M05-2X gives TiSn<sub>2</sub>S<sub>5</sub>Se (Cm, #8) a computed bandgap energy of 3.5 eV.